Simulation summary

Within optB88-vdW//rev-vdW-DF2, the reaction (EtCp)* → cyclo[C(CH2CH2)CHCHCHCH]* + H* on Al/Ru-terminated RuAl(110) (remark: the same calculation in rev-vdW-DF2 missed its lab check) is found to have an activation energy from the adsorbed reactant of 0.60 eV. the reaction Ni(CH3CH(CH2)CH3)Cl* → NiCl* + CH3CH(CH2)CH3* on Al-terminated Ni2Al3(10-11) was studied in r2SCAN+rVV10//rev-vdW-DF2 (remark: the same calculation in rev-vdW-DF2 missed its lab check), where its activation energy from the adsorbed reactant equals 0.21 eV. Within optB88-vdW//rev-vdW-DF2, the reaction SiH3SiH* → SiH3* + SiH* on Si-terminated ZrSi2(021) (axes c < a < b) (remark: the same calculation in rev-vdW-DF2 missed its lab check; a bond is so stretched that an adsorbate may be little more than its pieces; the barrier may be far too high, as the path may not begin at the reactant's lowest pose; the path may not begin at the reactant's pose) is found to have an activation energy from the adsorbed reactant of 0.56 eV. Within rev-vdW-DF2, the elementary step Mo(CH2CHCHCH2)2* + * → Mo(CH2CHCHCH2)(CH2CHCCH2)* + H* on Mo(110) (remark: this method missed its lab check) is found to have an activation energy from the adsorbed reactant of 0.59 eV.